First-principles data

At the DFT-LDA level, a (11-20)-oriented surface of In2S3 (indium sulfide) (space group R-3c, #167) (film thickness 13.1 Å) shows an electron affinity of 6.0 eV. According to r²SCAN, a neutral gallium antisite on the phosphorus site (site 3 of 6) in Ga2In2P3As (space group Pm, #6) (periodic cell with 32 atoms) (remark: doubtful) has a net spin moment of the cell of 0.148 μB and a largest spin moment on one atom of 0.018 μB. According to PBEsol+D3(BJ), the (11-20) surface of AuSn2Sb (space group R3m) (6.2 Å film) has a work function of 4.2 eV. According to r²SCAN, a (1 1 0)-oriented Ru4NbY3 surface (space group P4/mmm, #123) (film thickness 4.6 Å) has a density of states within about 0.2 eV of the Fermi level of 0.608 states/eV per atom. According to BEEF-vdW, Nb2TiN3 (space group P-6m2, #187) has a density of states within about 0.2 eV of the Fermi level of 0.426 states/eV per atom. At the HSE level, CuPdSc (space group Cmcm, #63) shows a density of states within about 0.4 eV of the Fermi level of 0.503 states/eV per atom. According to r²SCAN, CrB-type YGe has a volume of 23 Å³/atom. At the rVV10 level, Te substituting for P in HgP2 (space group P-3m1) (1 in 18) shows a density of states within about 0.4 eV of the Fermi level of 0.161 states/eV per atom. According to r²SCAN, InZr4SiC2 (space group P-6m2, #187) has an energy of formation of -0.9 eV/atom. At the DFT-LDA level, neutral interstitial indium in Ga3InAs4 (space group Pm, #6) (32-atom supercell, referenced to the pure elements) (remark: doubtful: it includes the strain energy of another functional's geometry) shows a defect formation energy of 2.0 eV. According to MS-B86bl, Ir substituting for Pt in Rh2Pt (space group P-3m1) (1 in 9) (remark: doubtful: it includes the strain energy of another functional's geometry) has a substitution energy of 0.1 eV. According to HSE, a (0 1 0)-oriented Cd3S2Te surface (space group Fdd2, #43) (film thickness 19.2 Å) has a surface energy of 0.3 J/m2. According to GGA-PBEsol, substitutional lead on the silicon site in Cu4Nb5Si4 (space group I4/m, #87) (site fraction 1/12) has a density of states within about 0.4 eV of the Fermi level of 0.351 states/eV per atom. According to HSE, the (010) surface of Cd5SSeTe3 (space group Cm) (8.9 Å film) has an ionization energy of 6.0 eV. At the HSE level, Bi substituting for Zr in MgZrF6 (space group Fm-3m) (1 in 4) shows a substitution energy of 10.1 eV. According to PBEsol+SOC, a (1 1 0)-oriented InCoIrHf surface (space group F-43m, #216) (film thickness 6.7 Å) (remark: doubtful: the cells may be in different spin or electronic states, so their differences needn't come from the stated change) has a net moment of 0.0 μB/atom. According to PBEsol+D3(BJ), a (1 0 0)-oriented Al4GaN5 surface (space group I-4, #82) (film thickness 10.4 Å) (remark: doubtful: it includes the strain energy of another functional's geometry) has a surface energy of 4.7 J/m2. According to PET-OMAD-S (machine-learned potential), substitutional boron on the carbon site in AuZr2C (space group P63/mmc, #194) (site fraction 1/8) has a substitution energy of 1.1 eV. At the DFT-LDA level, lithium niobite (LiNbO2) shows a calculated widest gap near the Fermi level of 1.623 eV and a calculated gap between filled and empty levels of 1.623 eV. At the HSE level, Mg4Se3S (space group R3m, #160) shows a bulk modulus of 38 GPa. At the WC level, a (1 1 0)-oriented Zr4NO surface (space group I41md, #109) (film thickness 8.0 Å) (remark: doubtful: it includes the strain energy of another functional's geometry) shows a surface energy of 2.6 J/m2. According to DD-RSH-CAM, the neutral germanium vacancy (5-fold site) in TiZrGe2O8 (space group Cm, #8) (periodic cell with 36 atoms) (remark: doubtful) has a calculated widest gap near the Fermi level of 2.502 eV. At the HSE level, a (0 1 0)-oriented SnTl2HgI4 surface (space group C2/m, #12) (film thickness 4.6 Å) shows an ionization energy of 5.9 eV. According to HSE, a (10-10)-oriented Y2MgS3 surface (space group P-3m1, #164) (film thickness 9.8 Å) (remark: doubtful: it includes the strain energy of another functional's geometry) has a surface energy of 1.3 J/m2.